crystal	symmetry	system	method	remark	result
hexagonal TaBeB	P63/mmc	-	DFT (r2SCAN)	-	bulk modulus 254 GPa
hexagonal BaMnRuH6	P63mc	-	hybrid DFT (HSE06)	-	computed band gap 3.38 eV
NiCoO2	R-3m	-	hybrid DFT (HSE06)	-	largest atomic moment 2.60 μB; magnetisation 0.31 T; lead of parallel spins over the best other order -83 meV per magnetic atom
tetragonal Mn5SiB2	I4/mcm	-	DFT (r2SCAN)	-	formation energy -0.35 eV/atom
orthorhombic InSn2Bi(100) surface	Pmmn	-	r2SCAN+rVV10	-	surface energy 0.60 J/m2
orthorhombic ScAg2Sn	Pnma	-	DFT (r2SCAN)	-	volume 21.0 Å³/atom
MgPNS2	Cmc21	-	r2SCAN+rVV10	-	volume 20.0 Å³/atom
hexagonal NbMn2AlC2(10-10) surface	P63/mmc	-	DFT (r2SCAN)	-	surface energy 1.57 J/m2
cubic barium hexafluorostannate (BaSnF6)	F-43m	-	DFT (r2SCAN)	-	volume 17.8 Å³/atom
monoclinic BiRuO3(OH)2	Cc	-	DFT (r2SCAN)	-	largest atomic moment 1.30 μB; magnetisation 0.00 T; lead of parallel spins over the best other order -144.7 meV per magnetic atom
MgHfZn2	R3m	-	DFT (r2SCAN)	-	magnetic moment 0.08 μB/atom
tetragonal Mn4Os2Zn2C	P4/mmm	-	DFT (r2SCAN)	-	density 10.69 g/cm³; energy above competing phases 114 meV/atom; cohesive energy 4.39 eV/atom; states at Fermi level 0.68 per eV per atom
monoclinic WNiP2	P21/m	without spin polarization	r2SCAN+rVV10	-	volume 13.4 Å³/atom
tetragonal AgCu2SbS4	I-42m	-	hybrid DFT (HSE06)	-	computed band gap 0.72 eV
orthorhombic GaAsSe	Pnma	-	DFT (r2SCAN)	-	formation energy -0.48 eV/atom
tetragonal Na4CdOF4	P4/mmm	-	DFT (r2SCAN)	-	volume 12.3 Å³/atom
monoclinic Pd2SnRuTe6	P2/m	-	PET-MAD, harmonic, on a structure that the potential relaxed and DFT didn't	-	lowest optical phonon at Γ (negative if imaginary) by a learned potential 19 cm⁻¹; highest phonon at Γ without the LO shift by a learned potential 220 cm⁻¹; lowest phonon among the waves that double the cell (negative if imaginary) by a learned potential 8 cm⁻¹; most imaginary phonon (negative, or 0 if there is none) by a learned potential 0 cm⁻¹; top of the phonon spectrum by a learned potential 222 cm⁻¹; mean phonon frequency by a learned potential 123 cm⁻¹
rhombohedral CrZr2AsSe4	R-3m	-	r2SCAN+rVV10	the magnetic order is undecided	magnetic moment 0.00 μB/atom
cubic Ag3(SeO4)F	P-43m	-	DFT (r2SCAN)	-	formation energy -0.66 eV/atom
cubic MnRhTe	F-43m	-	DFT (r2SCAN)	-	computed band gap 0.00 eV
orthorhombic Na2OsF7	Pnna	-	DFT (r2SCAN)	-	density 4.98 g/cm³; energy above competing phases 88 meV/atom; cohesive energy 4.03 eV/atom
monoclinic Hf4S5	Cm	-	r2SCAN+rVV10	-	formation energy -1.71 eV/atom
Cs3SiSe3	C2/m	-	hybrid DFT (HSE06)	-	computed least direct gap 3.32 eV
tetragonal gallium vanadate (GaVO4)	I-4	-	DFT (r2SCAN)	the magnetic order is undecided	magnetic moment 0.00 μB/atom